DFT results

Y7ScNb8O32 (C2) by r2SCANh => net spin moment 0.00 μ_B/atom
Pd8Ge3 (P-3) by DFT (r2SCAN) => net spin moment 0.00 μ_B/atom
epsilon-copper(I) antimonide by DFT (r2SCAN) => net spin moment 0.00 μ_B/atom
NaPd3Sn2 (P6mm) by DFT (r2SCAN) => net spin moment 0.00 μ_B/atom
Sr3Cu4Ge4 (Immm) by DFT (r2SCAN) => net spin moment 0.00 μ_B/atom
ZnGaGeAs3 (P2221) by DFT (r2SCAN) => net spin moment 0.00 μ_B/atom
monoclinic KHoW by hybrid DFT (HSE06) (remark: 4f moments left out) => net spin moment 0.00 μ_B/atom
EuCu2Al3 (P6/mmm) by DFT (r2SCAN) => net spin moment 0.00 μ_B/atom